DFT results

When Ni4SiGe3 [P21/m] is calculated with DFT-PBEsol (remark: doubtful: the k-mesh, or the interpolation on it, may be too coarse), the lattice constant a is 5.219 Å and the lattice constant b is 3.445 Å.
We ran DFT-PBE on GaAl<sub>5</sub>As<sub>6</sub> [Pmm2] and found that its lattice constant a is 4.057 Å, its lattice constant b is 12.18 Å and its lattice constant c is 5.728 Å.
When NaCl-type barium oxide is calculated with DFT-PBE, the lattice constant a is 5.615 Å, the density is 5.754 g/cm³, the mean distance to the nearest neighbour is 2.807 Å and the mean distance from Ba to its 6 nearest neighbours is 2.807 Å. As measured, it has a = 5.524 Å and a density of 5.992 g/cm³ (rock salt, 298 K, X-ray density).
We ran DFT-PBEsol on gallium replacing silicon (site 2 of 2) in PtPdSi<sub>2</sub> [Pmn2<sub>1</sub>] (Ga doping level: 12.5%) and found that its lattice constant a is 3.527 Å, its lattice constant b is 5.571 Å, its lattice constant c is 6.024 Å, its mean distance from the doped site to its 8 nearest neighbours is 2.632 Å and its change in volume per atom is 0.529 %.
We ran DFT-PBEsol on In5N2P2As [I-4m2] and found that its lattice constant a is 3.944 Å and its lattice constant c is 27.58 Å.
We ran DFT-r2SCAN on gallium replacing silicon (site 3 of 4) in ordered Sn<sub>0.2</sub>Si<sub>0.8</sub>C [P3m1] (Ga doping level: 25%) and found that its lattice constant a is 3.191 Å and its lattice constant c is 13.41 Å.
We ran DFT-PBEsol on yttrium replacing hafnium in zircon-type hafnium silicate (1 of 6 replaced) and found that its lattice constant a is 6.615 Å, its lattice constant c is 5.993 Å, its mean distance from the doped site to its 8 nearest neighbours is 2.279 Å and its change in volume per atom is 2.182 %.
When a 2D slab of ordered Mg<sub>0.5</sub>Cd<sub>0.5</sub>I<sub>2</sub> is calculated with DFT-PBEsol, the lattice constant a is 4.174 Å, the lattice constant b is 7.237 Å, the mean distance to the nearest neighbour is 2.925 Å, the height between the outermost atoms is 3.395 Å and the mean distance from I to its 3 nearest neighbours is 2.944 Å.
We ran rev-vdW-DF2 on niobium replacing molybdenum (next to 6 Se) in MoSeTe [P-6m2] (1 of 8 replaced) and found that its lattice constant a is 3.440 Å, its lattice constant c is 13.41 Å, its mean distance from the doped site to its 6 nearest neighbours is 2.597 Å and its change in volume per atom is 0.347 %.
We ran DFT-PBE on a 2D slab of SiSSe and found that its lattice constant a is 3.406 Å, its mean distance to the nearest neighbour is 2.388 Å, its height between the outermost atoms is 2.759 Å and its mean distance from Si to its 6 nearest neighbours is 2.403 Å.
We ran DFT-PBEsol on δ-Pd2Al3 [P-3m1] and found that its lattice constant a is 4.200 Å and its lattice constant c is 5.165 Å. In experiments on it, a = 4.22, c = 5.15 Å (Ni2Al3 type (D5_13), hexagonal, X-ray diffraction).
When yttrium replacing aluminum in CsCl-type AlPd (1 of 16 replaced) is calculated with DFT-PBEsol, the lattice constant a is 3.074 Å, the mean distance from the doped site to its 8 nearest neighbours is 2.777 Å and the change in volume per atom is 3.068 %.